First-principles data

formula & symmetry & case & experiment & functional & remark & result \\
\hline
gas-phase oxidative addition Rh(EtCp)(CO) + SiH2Cl2 → Rh(SiH2Cl)(EtCp)Cl(CO) & - & - & - & PW6B95-D3(BJ)//ωB97X-D3(BJ) & the same calculation in ωB97M-V missed its lab check on transition metals' reaction enthalpies & reaction enthalpy ΔH_r (298 K) -149.8 kJ/mol \\
atomic-N-covered Al/Cu-terminated η2-CuAl(001) surface (axes b < c < a) & - & cell cross-section 1.23 nm^2 & - & rev-vdW-DF2 & not checked against measurements; the surface itself rearranges; at best metastable in rev-vdW-DF2 & average formation energy per adsorbate with respect to N2 gas, 11.4 adsorbates/nm² -0.58 eV; average formation energy per adsorbate with respect to N2 gas, 12.2 adsorbates/nm² -0.44 eV \\
Pt (112) surface & Fm-3m & miscut from (111), without reconstruction & Pt (Fm-3m): work function 5.36 eV (approximate value) & r2SCAN+rVV10 on rescaled PBEsol geometries & not checked against measurements & work function Φ 5.68 eV \\
MoF6 adsorbed on Al-precovered Mo(321) with 5.4 Al atoms per nm² & - & cell cross-section 1.11 nm^2 & - & rev-vdW-DF2 & - & shortest Mo_ads–Mo_surf distance 2.84 Å; d_min(Mo–Al), adsorbate Mo to surface Al 3.10 Å; d_min(F–Mo), adsorbate F to surface Mo 2.13 Å; d_min(F–Al), adsorbate F to surface Al 1.77 Å; maximum Mo–F bond distance in the adsorbate 2.21 Å \\
wurtzite GaN & - & Ca-vacancy pair (Ca_{Ga}–V_{Ga}), total spin moment of 2 μB in the -2 charge state and 1 μB in the -3 charge state & - & HISS & one charge is never the lowest (negative U); the pair isn't bound at some charges; such values missed their lab check & vertical luminescence energy for conduction-band electron capture, initial defect charge -2 0.84 eV; Franck-Condon photoionization energy for electron release from charge -3 2.26 eV; vertical emission energy for radiative capture of a hole by the defect in charge state -3 1.79 eV; vertical excitation energy from the VBM to the defect level, initial charge state -2 3.21 eV \\
non-crystalline In–Ga–Zn oxide with [In]:[Ga]:[Zn] = 1:3:6 & - & H atom (neighbours In at 1.86 Å (which has 4 O), In at 2.30 Å (5 O); nearest O at 2.61 and 2.75 Å) at an O vacancy holding one H (charge +1; as H on metal; the missing O was bonded to 3 In and 1 Zn; nearest metals In at 2.2 Å, In at 2.5 Å, Zn at 2.5 Å, In at 2.5 Å and In at 3.0 Å) & - & r2SCAN meta-GGA & such values missed their lab check, which had only other elements; a learned potential made the glass & ²H quadrupole coupling constant C_Q 0.037 MHz; asymmetry parameter of the nuclear quadrupole interaction 0.43 \\
Zn_Si defect near the interface between amorphous SiO2 and the amorphous InGaZnO4 beneath it & - & distance to interface 2 = 0.5 Å, in a-SiO2, O coordination number 4 & - & HSE06 hybrid DFT & one site in one model; shallow levels aren't counted; includes a wider rearrangement of the stack & most stable defect charge state with the Fermi energy at the amorphous InGaZnO4 valence-band edge 0.00 e; charge state of lowest formation energy at the conduction band minimum of amorphous InGaZnO4 -2 e \\
Ca,Nb-codoped polar orthorhombic ZrO2 (Pca2₁) with 3.12% Ca and 6.25% Nb on the cation sites & - & all stresses relaxed to zero, one SQS model Zr29Nb2CaO64, homogeneous (not domain-wall) switching with polar and spacer layers swapped & - & DFT-LDA & not checked against measurements & energy of the switched state referenced to the as-built state, dopants staying on the same sites -0.1 meV per formula unit; spontaneous polarisation along c, taken as half the switched charge 56.9 μC/cm² \\
α-quartz SiO2 & - & C-Ga pair (C_{Si}–Ga_{Si}), ground-state configuration in each charge state & - & DD-r2SCAN & not checked against measurements & defect relaxation volume for q = 0 0.4 Å^3 \\
Ge(111), with one H on each top Ge atom & - & etch step (*Ge)SiCl3 + HF(g) → *GeH + SiCl3F(g) (HF breaking the last Si-Ge back bond), 1.25 nm² cell & - & r2SCAN+rVV10 & not checked against measurements & adsorption energy E_ads before reaction (negative = exothermic) -0.22 eV; reaction energy from separated reactants to separated products -0.86 eV; E(adsorbed products) − E(separated reactants) -1.10 eV; E_des of the gaseous product 0.24 eV \\
(21-31) twin in hcp Ru doped with O at the boundary & - & Ru substitutional site, 0.6 Å off the boundary plane, 1 solute/0.93 nm² & - & r2SCAN meta-GGA & this method missed its lab check; the solute relaxes over 1 Å off that site & energy change on moving the solute from an interstitial site in bulk Ru to the segregation site -1.32 eV \\
cubic InP & F-43m & O-Sn pair (O_{P}–Sn_{In}), ground-state configuration in each charge state & - & r2SCAN meta-GGA & - & defect relaxation volume for q = 0 -15.6 Å^3; slope of the defect formation energy versus biaxial strain in the (001) plane (tensile positive) for charge state 0 61 meV/%; strain sensitivity of the defect formation energy under [110] uniaxial tensile stress, signed minimum over orientations (q = 0) -14 meV/%; maximum ∂E_form/∂ε over orientations, uniaxial tension along [110] with lateral relaxation, charge state 0 74 meV/% \\
bare rutile SnO2(110) & - & etch step CF4(g) → CF3 (on 1 O) + F (on 1 Sn) (CF4 breaking its C-F bond), 1.29 nm² cell & - & RPBE//r2SCAN+rVV10 & not checked against measurements; sensitive to the slab's thickness & ΔE‡ relative to the adsorbed reactants 1.94 eV; transition-state energy minus the sum of the isolated reactant energies 2.14 eV; backward activation energy E_a,b 3.06 eV; overall energy barrier (largest rise from any state to a later one) 2.14 eV \\
Al(C2H5)F2_ads → Al(C2H5)F_ads + F_ads on aluminum-terminated NiAl(100) & - & - & - & optB88-vdW//rev-vdW-DF2 & this method puts whole depositions too far uphill & ΔE_rxn (species adsorbed separately) 0.09 eV \\
4H-SiC & P6_3mc & Ir substitutional on Si, 4H polytype, charge -1, spin 1, on the hexagonal site of Si, about Cs symmetry, nucleus: C with 4 Si at 1.88 to 1.90 Å, 4.75 Å from the atom with the most spin & - & HSE06 hybrid DFT & the ground state is unsure & ¹³C hyperfine tensor eigenvalue with the smallest absolute value 9.27 MHz; intermediate-magnitude principal value of the ¹³C hyperfine tensor 9.36 MHz; largest-magnitude principal component of the carbon-13 HFC tensor 12.3 MHz; part of the ¹³C hyperfine constant a_iso due to core-electron spin polarization -0.79 MHz \\
amorphous Ga-Zn-O with Ga:Zn = 5:1 & - & Ga atom (bonded to 4 O at 1.84 to 2.02 Å), quenched sample no. 5, free of defects & - & HSE06 on r2SCAN geometries & such values missed their lab check; a learned potential made the glass & ⁷¹Ga NMR quadrupolar coupling parameter C_Q -31.4 MHz \\
Zn0.67Mg0.33O (wurtzite), Sc content 12.5% of cation sites, compensating cation vacancies 6.25% of cation sites & - & stress-free, Zn23Mg16Sc6O48 SQS supercell, one configuration, monodomain & - & r2SCAN meta-GGA & the same calculation in r2SCAN+rVV10 missed its lab check; uncertain, as one strain is very soft; functionals disagree widely & piezoelectric strain constant d33 58.3 pm/V \\
Si3H8 adsorbate on the Si termination of NiSi2(111) with an existing PF3 adlayer (1.7 PF3 nm⁻²) & - & cell cross-section 1.15 nm^2 & - & rev-vdW-DF2 & - & adsorbate net charge from Bader charge analysis -0.05 e; work function shift upon adsorption 0.07 eV; maximum harmonic vibrational wavenumber of the adsorbate 2150 cm⁻¹ \\
Si(110):H (1 H on each outermost Si) & - & one impact of a neutral 25 eV Ar atom, perpendicular incidence, path 1.30 Å from H lying 1.2 Å above the top and 1.31 Å from Si lying at the top itself, slab temperature 0 K, depths referenced to the highest host atom, positive downward & - & r2SCAN molecular dynamics & one trajectory, not a mean & E_kin of the projectile at 365.3 fs 1.98 eV \\
(0001)-oriented wurtzite Al0.67Sc0.33N between short-circuited tantalum-terminated TaN(111) electrodes & - & 8 cation planes thick, ordered alloy with zigzag chains of the rarer cation, rock-salt TaN strained to fit the film, abrupt single-domain model, polarized from bottom to top, with one N vacancy in the outermost layer at the bottom interface, one per 55 Å², neutral cell & - & r2SCAN+rVV10 & not checked against measurements; the electrode is strained by up to 5.4%; an electrode reconstructed & uncorrected energy cost of creating a vacancy, taking N2 at 0 K as the reference state 3.21 eV; net electrons gained by the bottom electrode's host atoms from the defect (QTAIM) 0.85; ΔN_e (Bader, defect to top electrode's own atoms) 0.00 \\
aqueous reaction of the OH⁻ ion with ZrF3-NH2 (a model cluster for the oxidised surface of zirconium nitride) that breaks the Zr–N bond & - & hydrolytic pathway, 1 M etchant, 3 added explicit waters & - & LC-ωPBE-D3(BJ)/SMD//B3LYP-D4 & this method missed its lab check; the change with temperature is unreliable; the metal has fewer neighbors than in many solids, so may react far more easily than its film; the metal may hold too few waters; ωB97M-V's barriers on metals are below measured ones & log₁₀(k_TST/s⁻¹) per bond (80 °C, [etchant] = 1 M) 5.3 \\
amorphous In-Ga-Zn oxide (In:Ga:Zn = 2:1:3) & - & O atom (neighbours Ga at 1.84 Å (which has 4 O), Zn at 2.00 Å (4 O), In at 2.14 Å (6 O), In at 2.36 Å (6 O)), defect-free, quenched sample 5 & - & HSE06 ΔSCF on r2SCAN geometries & not checked against measurements; a learned potential made the glass & oxygen 1s core-level binding energy minus its mean value in the film without defects 0.33 eV \\
an extra Rh atom in amorphous ZnSnO3 & - & charge +3, Fermi level at mid-gap, mean over cells' lowest sites & - & r2SCAN meta-GGA & not checked against measurements; a learned potential made the glass & solution energy referenced to bulk Rh -0.52 eV; incorporation energy relative to an isolated Rh atom -5.92 eV \\
the aqueous oxidation of the Al-P bond of AlCl2(H2O)-PH2 (a cluster model of AlP) by H2O2 & - & 3 further explicit waters, etchant at 1 mol/L, multistep oxidation & - & ωB97M-V/C-PCM//B3LYP-D4 & this method missed its lab check; probably too high, as this functional overestimates saddles with a long O-O bond; includes the metal's uptake of water; the metal may hold too few waters & Gibbs energy of the fourth transition state relative to the separated reactants (P-O forms, Al-P breaks, O-O breaks and 2 H transfers, 25 °C) -1.0 kJ/mol \\